Calculated properties

Al4 Rh1 Ru3 (space group P4/mmm), cadmium dopant on an aluminum site (next to 4 Rh and 4 Ru), on 1 of 16 sublattice sites
functional: TM
DOS near E<sub>F</sub> (about ±0.4 eV): 0.623 states/eV per atom

Ni1 O1 Te1 (space group P4/nmm)
functional: rev-vdW-DF2
DOS near E<sub>F</sub> (about ±0.4 eV): 0.774 states/eV per atom

Zr<sub>3</sub>AlC<sub>2</sub> MAX phase (space group P6<sub>3</sub>/mmc), sulfur dopant on a carbon site, on 1 of 12 sublattice sites
functional: r²SCAN+D3(BJ)+SOC
DOS near E<sub>F</sub> (about ±0.4 eV): 0.285 states/eV per atom

Pd1 Rh4 V5 (space group P4/mmm), titanium dopant on a vanadium site (site 1 of 3), Ti doping level: 20%
functional: r²SCAN
DOS near E<sub>F</sub> (about ±0.4 eV): 1.054 states/eV per atom